an extra Cl atom in amorphous Ti42C17N41, in one cell, at the most stable site, with nearby atoms Ti 2.36, Ti 2.37, Ti 2.44 Å away by DFT (r2SCAN) (remark: a most stable site has a host atom moved to another place, and a lower one may have been missed; a learned potential made the glass) -> AIM charge of Cl -0.69 e, estimated partial volume per Cl atom 8.8 Å³, largest displacement of any host atom (here N) 3.06 Å
sapphire (Al2O3), Cl_O–Ge_Al, charge -2, atom: Cl with 3 Al at 2.11 to 2.22 Å, 1 Ge at 2.65 Å and 3 O at 2.71 to 2.73 Å, part of the defect by DFT (r2SCAN) -> ground-state partial charge on chlorine from Bader analysis -0.93 e
O-covered Ir(111) (0.25 ML, fcc sites, 2×2), Cl atom (bonded to W; Cl-W 2.26 Å) of intact adsorbed WOCl4, areal coverage of 0.98 per square nanometer by r²SCAN on r²SCAN+rVV10 geometries (remark: partly dissociated, with a bond stretched by over 18%; at best metastable, as a reacted form is lower; a bond of the surface opens) -> Bader effective charge of chlorine in the ground state -0.45 e, Q_Bader of Cl (final state, incl. core-hole charge) 0.09 e, Bader electrons gained by the adsorbate upon core-hole creation (overestimates the charge transfer) 0.68
AlN(0001), with OH on three in four of the top Al atoms and H2O on the rest, Cl atom (no bond to the surface; accepting 3 H bonds from O) of reacted SiH2Cl2 (split into ClH2Si (on O) and Cl (with no bond to the surface)), coverage 1.00 per nm² by r²SCAN on r²SCAN+rVV10 geometries (remark: the slab has an unscreened polarization field; the surface is metastable, as it has a lower form; other products may be lower) -> Bader effective charge of chlorine in the ground state -0.73 e, Q_Bader of Cl (final state, incl. core-hole charge) 0.05 e, Bader electrons gained by the adsorbate upon core-hole creation (overestimates the charge transfer) 0.21
2H-WSe2 (P63/mmc), Cl_Se–Mo_W, 2H polytype, at the measured lattice, charge +1, atom: Cl with 1 Mo at 2.47 Å and 2 W at 2.47 Å, part of the defect by DFT (r2SCAN) -> ground-state partial charge on chlorine from Bader analysis -0.55 e
Au (Fm-3m), Cl–vacancy complex, Cl coordinated by 12 Au by DFT (r2SCAN) -> partial charge on chlorine from Bader analysis -0.43 e, Bader atomic volume of chlorine 17.4 Å³